Computed values

At the r2SCAN + T-matrix and Boltzmann transport level, Al substituting for Ga in indium gallium zinc oxide (ZnInGaO4) (space group R3m) (ordered model, neutral, 1e20 defects/cm³, 300 K, relaxation-time approximation) (remark: this method missed its lab check; the real, disordered material conducts heat much less well) shows a phonon mean free path (below which 50% of the heat is carried) of 160 nm.
According to BEEF-vdW on rev-vdW-DF2 geometries, an ordered monolayer of the thiol C2H6S (R-SH → RS* + H*, R = ethyl, H* on a surface anion) on pristine (110) surface of rutile TiO2 (3.49 molecules per nm², 2 per cell) (remark: not checked against measurements; sensitive to the slab's thickness; protons moved, so the layer isn't quite the equation's product) has a reaction energy per molecule (from the uncoated surface and the gas, negative if favourable) of -0.61 eV.
According to RPBE on rescaled r2SCAN geometries, a free-standing 0.86 nm diameter [0001] nanowire of Al3Cu2 (space group P-3m1) (20 atoms per repeat, as Al12Cu8, 300 K, current along the wire) (remark: not checked against measurements; very sensitive to the Fermi level) has a ballistic conductance (Fermi level shifted by -0.2 eV) of 4.01 G₀, a ballistic conductance (Fermi level shifted by -0.1 eV) of 4.38 G₀, a ballistic conductance (Fermi level shifted by +0.1 eV) of 2.55 G₀ and a ballistic conductance (Fermi level shifted by +0.2 eV) of 3.79 G₀.
According to rev-vdW-DF2, SiBrI2 adsorbed on Si-terminated Mo5Si3(110) has a net Bader charge on the adsorbate of -0.51 e, a work function change on adsorption (one adsorbate per 1.01 nm²) of -0.23 eV and a highest harmonic wavenumber of the adsorbate of 271 cm-1.